Computed values

transition-state theory on rev-vdW-DF2//r2SCAN+rVV10 run on OH-covered Cu2O(100) (5.6 bridging OH per nm²), a model for native Cu oxide, reaction C6H11O* + H2 → C6H12O + H* at a full inhibitor layer of 3-hexyne (bound by hexyne + H* → C6H11*; 2.8 per nm²), 1.43 nm² cell, gas at 10 Pa (remark: r2SCAN+rVV10 missed its lab check on layers' densities and losses; an unconfirmed saddle; with estimated vibrations) finished: Arrhenius activation energy of the reaction from the adsorbed state (250 °C) = 0.97 eV, log10 of the rate constant of the reaction from the adsorbed state in s⁻¹ (250 °C) = 2.5, log10 of the reverse rate constant in s⁻¹ (250 °C) = 13.0, log10 of the reaction probability per collision (250 °C) = -10.9
transition-state theory on optB88-vdW//r2SCAN+rVV10 run on amorphous SiO2 with 4.1 OH per nm², reaction O-H* + MoO2Cl2 → O-MoO2Cl* + HCl at a full inhibitor layer of butanoic acid (bound by nPrCOOH + OH* → C4H7O2* + H2O; 3.4 per nm²), less one molecule per cell,, 1.45 nm² cell, gas at 10 Pa (remark: not checked against measurements; one patch of a glass that a learned potential made; the slab has a lower form; with estimated vibrations) finished: Arrhenius activation energy of the reaction from the adsorbed state (400 °C) = 0.50 eV, log10 of the rate constant of the reaction from the adsorbed state in s⁻¹ (400 °C) = 9.4, log10 of the reverse rate constant in s⁻¹ (400 °C) = 11.5, log10 of the reaction probability per collision (400 °C) = -2.3
transition-state theory on optB88-vdW//r2SCAN+rVV10 run on amorphous Ta2O5 with 4.7 OH per nm², reaction [C4H9O3P]H* + Ru(EtCp)2 → [C4H9O3P]Ru(EtCp)* + EtCpH (Ru(EtCp)2 = bis(ethylcyclopentadienyl)ruthenium) at a full inhibitor layer of butylphosphonic acid (bound by BuPO3H2 + OH* → PC4H10O3* + H2O; 4.7 per nm²), 1.27 nm² cell, gas at 10 Pa (remark: not checked against measurements; from a constrained structure, not a true saddle; one patch of a glass that a learned potential made; the slab has a lower form; with estimated vibrations) finished: Arrhenius activation energy of the reaction from the adsorbed state (250 °C) = 5.91 eV, log10 of the rate constant of the reaction from the adsorbed state in s⁻¹ (250 °C) = -44.8, log10 of the reaction probability per collision (250 °C) = -55.1
transition-state theory on optB88-vdW//r2SCAN+rVV10 run on clean W(110), reaction Ru(EtCp)2 → C14H17Ru* + H* (by C-H scission; Ru(EtCp)2 = bis(ethylcyclopentadienyl)ruthenium) at a full inhibitor layer of 3-hexyne (bound by hexyne → C6H9* + ½ H2; 3.4 per nm²), less one molecule per cell,, 1.48 nm² cell, gas at 10 Pa (remark: not checked against measurements; with estimated vibrations) finished: Arrhenius activation energy of the reaction from the adsorbed state (250 °C) = 0.83 eV, log10 of the rate constant of the reaction from the adsorbed state in s⁻¹ (250 °C) = 4.6, log10 of the reverse rate constant in s⁻¹ (250 °C) = 1.0, log10 of the reaction probability per collision (250 °C) = -4.4
transition-state theory on rev-vdW-DF2//r2SCAN+rVV10 run on amorphous TiO2 with 4.1 OH per 100 Å² of surface, reaction O-H* + HfCl4 → O-HfCl3* + HCl at a full inhibitor layer of bis(dimethylamino)dimethylsilane (bound by SiMe2(NMe2)2 + H* → SiC4H12N* + C2H7N; 2.0 per nm²), less one molecule per cell,, 1.46 nm² cell, gas at 10 Pa (remark: not checked against measurements; from a constrained structure, not a true saddle; one patch of a glass that a learned potential made; with estimated vibrations) finished: Arrhenius activation energy of the reaction from the adsorbed state (250 °C) = 0.34 eV, log10 of the rate constant of the reaction from the adsorbed state in s⁻¹ (250 °C) = 9.8, log10 of the reaction probability per collision (250 °C) = 0.0
transition-state theory on rev-vdW-DF2//r2SCAN+rVV10 run on bare Mo(110), reaction SiH2(NEt2)2 → C8H21N2Si* + H* (by C-H scission; SiH2(NEt2)2 = bis(diethylamino)silane) at a full inhibitor layer of butanethiol (bound by BuSH → C4H9S* + ½ H2; 5.9 per nm²), less one molecule per cell,, 1.54 nm² cell, gas at 10 Pa (remark: not checked against measurements; an unconfirmed saddle; with estimated vibrations) finished: Arrhenius activation energy of the reaction from the adsorbed state (250 °C) = 1.58 eV, log10 of the rate constant of the reaction from the adsorbed state in s⁻¹ (250 °C) = -3.6, log10 of the reverse rate constant in s⁻¹ (250 °C) = 4.1, log10 of the reaction probability per collision (250 °C) = -18.7
transition-state theory on rev-vdW-DF2//r2SCAN+rVV10 run on amorphous Al2O3 with 7.2 OH per nm², reaction O-H* + MoO2Cl2 → O-MoO2Cl* + HCl at a full inhibitor layer of (diethylamino)trimethylsilane (bound by SiMe3(NEt2) + H* → SiC3H9* + C4H11N; 2.7 per nm²), 1.11 nm² cell, gas at 10 Pa (remark: not checked against measurements; one patch of a glass that a learned potential made; the slab has a lower form; with estimated vibrations) finished: Arrhenius activation energy of the reaction from the adsorbed state (400 °C) = 0.72 eV, log10 of the rate constant of the reaction from the adsorbed state in s⁻¹ (400 °C) = 7.8, log10 of the reverse rate constant in s⁻¹ (400 °C) = 8.7, log10 of the reaction probability per collision (400 °C) = -7.7
transition-state theory on HSE06-D3(BJ)//r2SCAN+rVV10 run on amorphous Si3N4 with 4.3 NH2 and 4.3 NH per nm², reaction N-H* + Ru(tmm)(CO)3 → N-Ru(CO)3(tmm·H)* (Ru(tmm)(CO)3 = tricarbonyl(trimethylenemethane)ruthenium) at a full inhibitor layer of 2,2,6,6-tetramethyl-3,5-heptanedione (enol) (bound by Hthd + NH2* → C11H19O2* + NH3; 1.7 per nm²), less one molecule per cell,, 1.16 nm² cell, gas at 10 Pa (remark: not checked against measurements; from a constrained structure, not a true saddle; its edge-sharing tetrahedra may be unusually reactive; one patch of a glass that a learned potential made; the reference layer relaxed to a lower form; the slab has a lower form; the true top may be higher; with estimated vibrations) finished: Arrhenius activation energy of the reaction from the adsorbed state (250 °C) = 1.18 eV, log10 of the rate constant of the reaction from the adsorbed state in s⁻¹ (250 °C) = 1.8, log10 of the reverse rate constant in s⁻¹ (250 °C) = 7.1, log10 of the forward rate per site in s⁻¹, ignoring the reverse reaction (250 °C) = -5.1
transition-state theory on optB88-vdW//r2SCAN+rVV10 run on bare TiSi2(001) in the C54 phase, reaction [C2H6N]* + Ru(tmm)(CO)3 → [C2H6N]Ru(tmm)(CO)2* + CO (Ru(tmm)(CO)3 = tricarbonyl(trimethylenemethane)ruthenium) at a full inhibitor layer of bis(dimethylamino)dimethylsilane (bound by SiMe2(NMe2)2 → SiC4H12N* + C2H6N*; 1.3 per nm²), 1.57 nm² cell, gas at 10 Pa (remark: not checked against measurements; a higher saddle may lie on the way; from a constrained structure, not a true saddle; the constraint may raise the top; the slab has a lower form; the true top may be higher; with estimated vibrations) finished: Arrhenius activation energy of the reaction from the adsorbed state (250 °C) = 3.53 eV, log10 of the rate constant of the reaction from the adsorbed state in s⁻¹ (250 °C) = -20.9, log10 of the reaction probability per collision (250 °C) = -29.7
transition-state theory on rev-vdW-DF2//r2SCAN+rVV10 run on amorphous HfO2 with 6.7 OH per 100 Å² of surface, reaction OH* + FC6H4NH2 → C6H5FN* + H2O, 1.19 nm² cell, gas at 10 Pa (remark: this method missed its lab check on sticking probabilities; a lower path may exist; one patch of a glass that a learned potential made) finished: Arrhenius activation energy of the reaction from the adsorbed state (250 °C) = 0.88 eV, log10 of the rate constant of the reaction from the adsorbed state in s⁻¹ (250 °C) = 4.6, log10 of the reaction probability per collision (250 °C) = -7.3
transition-state theory on HSE06-D3(BJ)//r2SCAN+rVV10 run on amorphous WO3 with 4.1 × 10¹⁴ OH/cm² (model of W native oxide), reaction [C4H12NSi]H* + MoO2Cl2 → [C4H12NSi]MoO2Cl* + HCl at a full inhibitor layer of bis(dimethylamino)dimethylsilane (bound by SiMe2(NMe2)2 + 2 H* → SiC4H13N* + C2H7N; 2.0 per nm²), 1.46 nm² cell, gas at 10 Pa (remark: not checked against measurements; from a constrained structure, not a true saddle; one patch of a glass that a learned potential made; other bonds change too; the reference layer relaxed to a lower form; with estimated vibrations) finished: Arrhenius activation energy of the reaction from the adsorbed state (400 °C) = 0.90 eV, log10 of the rate constant of the reaction from the adsorbed state in s⁻¹ (400 °C) = 6.5, log10 of the reaction probability per collision (400 °C) = -4.7
transition-state theory on optB88-vdW//r2SCAN+rVV10 run on clean Cu(111), reaction Hf(NMe2)4 → C8H23HfN4* + H* (by C-H scission; Hf(NMe2)4 = tetrakis(dimethylamido)hafnium) at a full inhibitor layer of acetic acid (bound by AcOH → C2H3O2* + ½ H2; 6.7 per nm²), 1.48 nm² cell, gas at 10 Pa (remark: not checked against measurements; the inhibitors move aside, over an unknown barrier; with estimated vibrations) finished: Arrhenius activation energy of the reaction from the adsorbed state (250 °C) = 1.26 eV, log10 of the rate constant of the reaction from the adsorbed state in s⁻¹ (250 °C) = -2.3, log10 of the reverse rate constant in s⁻¹ (250 °C) = 2.9, log10 of the reaction probability per collision (250 °C) = -15.2
transition-state theory on ωB97M-V//r2SCAN+rVV10 run on amorphous Si2N2O with 1.7 NH2, 3.4 OH and 3.4 NH per nm², reaction N-H* + Ru(EtCp)2 → N-Ru(EtCp)* + EtCpH (Ru(EtCp)2 = bis(ethylcyclopentadienyl)ruthenium), 1.18 nm² cell, gas at 10 Pa (remark: r2SCAN+rVV10 missed its lab check on sticking probabilities; its edge-sharing tetrahedra may be unusually reactive; one patch of a glass that a learned potential made; the slab has a lower form; with estimated vibrations) finished: Arrhenius activation energy of the reaction from the adsorbed state (250 °C) = 2.50 eV, log10 of the rate constant of the reaction from the adsorbed state in s⁻¹ (250 °C) = -12.1, log10 of the reverse rate constant in s⁻¹ (250 °C) = 7.2, log10 of the reaction probability per collision (250 °C) = -20.6
transition-state theory on rev-vdW-DF2//r2SCAN+rVV10 run on clean Ru(0001), reaction [C5H7O2]* + Ru(PhEt)(Et-chd) → [C5H7O2]Ru(PhEt)* + Et-chd (Ru(PhEt)(Et-chd) = (1-ethyl-1,4-cyclohexadiene)(ethylbenzene)ruthenium) at a full inhibitor layer of acetylacetone (enol) (bound by Hacac → C5H7O2* + ½ H2; 2.5 per nm²), 1.57 nm² cell, gas at 10 Pa (remark: not checked against measurements; from a constrained structure, not a true saddle; the constraint may raise the top; the true top may be higher; with estimated vibrations) finished: Arrhenius activation energy of the reaction from the adsorbed state (250 °C) = 2.67 eV, log10 of the rate constant of the reaction from the adsorbed state in s⁻¹ (250 °C) = -10.7, log10 of the reaction probability per collision (250 °C) = -22.2
transition-state theory on r2SCAN+rVV10 run on hydroxylated monoclinic ZrO2(-111) facet bearing 4.5 bridging OH groups per square nanometer, reaction O-H* + Ru(EtCp)2 → O-Ru(EtCp)* + EtCpH (Ru(EtCp)2 = bis(ethylcyclopentadienyl)ruthenium) at a full inhibitor layer of trimethoxy(propyl)silane (bound by Si(nPr)(OMe)3 + H* → SiC5H13O2* + CH4O; 2.3 per nm²), 1.33 nm² cell, gas at 10 Pa (remark: not checked against measurements; from a constrained structure, not a true saddle; with estimated vibrations) finished: Arrhenius activation energy of the reaction from the adsorbed state (250 °C) = 4.59 eV, log10 of the prefactor of the reaction from the adsorbed state in s⁻¹ (250 °C) = 12.5, log10 of the rate constant of the reaction from the adsorbed state in s⁻¹ (250 °C) = -31.7, log10 of the reaction probability per collision (250 °C) = -44.4
transition-state theory on rev-vdW-DF2//r2SCAN+rVV10 run on pristine TiN(100), reaction Ru(dmbd)(CO)3 → Ru(dmbd)(CO)2* + CO* (Ru(dmbd)(CO)3 = tricarbonyl(2,3-dimethylbutadiene)ruthenium) at a full inhibitor layer of 3-hexyne (bound by hexyne → C6H9* + ½ H2; 2.8 per nm²), 1.78 nm² cell, gas at 10 Pa (remark: not checked against measurements; an unconfirmed saddle; its electronic state is in doubt; with estimated vibrations) finished: Arrhenius activation energy of the reaction from the adsorbed state (250 °C) = 2.37 eV, log10 of the rate constant of the reaction from the adsorbed state in s⁻¹ (250 °C) = -9.7, log10 of the reverse rate constant in s⁻¹ (250 °C) = 4.2, log10 of the forward rate per site in s⁻¹, ignoring the reverse reaction (250 °C) = -21.0